Calculated properties

triclinic Mg2V2O7, uniaxial ε_[100] = +1.6%, ε_⊥ = 0 by DFT-PBEsol => strain energy per atom 1.506 meV atom⁻¹, longitudinal stress in uniaxial tension (+) or compression (−) 2.479 GPa
intermetallic Cu10InSn in C2/m, under biaxial strain of -2.4% in the (010) plane by hybrid DFT (HSE06) => strain energy per atom 6.147 meV atom⁻¹, ⟨σ_∥⟩ (tension positive) -3.117 GPa
cotunnite HfO2 in Pnma, under biaxial strain of +2.4% in the (001) plane by DFT (r2SCAN) => strain energy per atom 14.76 meV atom⁻¹, ⟨σ_∥⟩ (tension positive) 9.447 GPa
laitakarite (Bi4Se3), ε_[1-100] = -3%, uniaxial by SCAN+rVV10 => strain energy per atom 3.705 meV atom⁻¹, longitudinal stress in uniaxial tension (+) or compression (−) -1.205 GPa
CaPd2AsP3 in Imm2, +2.4% biaxial strain in the (001) plane, other dimensions held by hybrid DFT (HSE06) => strain energy per atom 14.37 meV atom⁻¹, ⟨σ_∥⟩ (tension positive) 4.668 GPa
ordered In0.25Ga0.75As in Pmm2, under biaxial strain of +1% in the (010) plane by DFT (LDA) => strain energy per atom 2.100 meV atom⁻¹, ⟨σ_∥⟩ (tension positive) 1.370 GPa
intermetallic VRh in Cmmm, ε_[001] = -0.8%, uniaxial by SevenNet-l3i5 (machine-learned potential) => strain energy per atom 0.448 meV atom⁻¹, longitudinal stress in uniaxial tension (+) or compression (−) -1.272 GPa
rock-salt ZrN, under biaxial strain of -1.5% in the (111) plane by PET-OMat-S (machine-learned potential) => strain energy per atom 6.786 meV atom⁻¹, ⟨σ_∥⟩ (tension positive) -6.045 GPa
lithium copper hafnium bromide LiCuHfBr6 in R3, strained +0.75% in shear between [1-100] and [0001] by rVV10 => strain energy per atom 0.027 meV atom⁻¹, shear stress 0.042 GPa
manganese gallium germanide MnGaGe in P4/nmm, under biaxial strain of -2.4% in the (100) plane by PET-OMat-S (machine-learned potential) => strain energy per atom 9.534 meV atom⁻¹, ⟨σ_∥⟩ (tension positive) -4.562 GPa
K2SeI4 in I4/mmm, strained +3.38% in shear between [001] and [110] by PET-MAD-S 1.6+D3(BJ) (machine-learned potential) => strain energy per atom 0.730 meV atom⁻¹, shear stress 0.179 GPa
sodium copper carbide NaCuC2 in P4/mmm, under biaxial strain of -2% in the (110) plane by PET-OMAD-S (machine-learned potential) => strain energy per atom 11.38 meV atom⁻¹, ⟨σ_∥⟩ (tension positive) -5.671 GPa
Bi2GeO5 in Cmc2_1, under biaxial strain of +1.5% in the (100) plane by DFT-PBEsol => strain energy per atom 2.119 meV atom⁻¹, ⟨σ_∥⟩ (tension positive) 1.539 GPa
2H-InAs, ε_[11-20] = -1%, uniaxial by DFT-PBEsol => strain energy per atom 0.702 meV atom⁻¹, longitudinal stress in uniaxial tension (+) or compression (−) -0.704 GPa
Sn2As2Te5 in P-3m1, +2% biaxial strain in the (0001) plane, other dimensions held by r2SCAN+rVV10 => strain energy per atom 7.869 meV atom⁻¹, ⟨σ_∥⟩ (tension positive) 2.026 GPa
tungsten selenide WSe3 in Im-3, under biaxial strain of -3% in the (001) plane by DFT (r2SCAN) => strain energy per atom 26.94 meV atom⁻¹, ⟨σ_∥⟩ (tension positive) -7.087 GPa